Pd3PbS4 [Pmmm] was studied in LDA, where its average DOS within approximately ±0.2 eV of the Fermi level equals 0.375 states/eV per atom.

Hf2ScRbO6 [Amm2] was studied in GLLB-SC, where its harmonic mean of the directional hole effective masses equals 2.193 mₑ.

Within HSE03, MoW2Si6 [C222] (+2.4% biaxial strain in the (100) plane) is found to have a calculated smallest valence-to-conduction band gap at the same k-point of 0.872 eV.

Li8TiO6 [R-3] was studied in GGA-PBEsol (remark: doubtful), where its me* equals 3.68 mₑ.

Within SevenNet-0 (machine-learned potential), NbZr2Hf2N5 [R3m] (-4.5% biaxial strain in the (0001) plane, other dimensions held) is found to have a strain energy per atom of 98.31 meV atom⁻¹ and a mean in-plane stress σ∥ (positive = tensile) of -32.67 GPa.

AlB3N4 [C2/m] was studied in PBE+D3(BJ), where its V/N equals 9.7 Å³ per atom.

Mo2WN3 [P-3m1] (-1% uniaxial strain along [0001]) was studied in PET-OMat-S (machine-learned potential), where its V/N equals 10.1 Å³ per atom.

Al3ScO6 [Cm] (+3.6% biaxial strain in the (100) plane) was studied in r²SCAN, where its longest Al bond length in the first coordination shell equals 2.123 Å and its strain perpendicular to the (100) plane equals -3.707 %.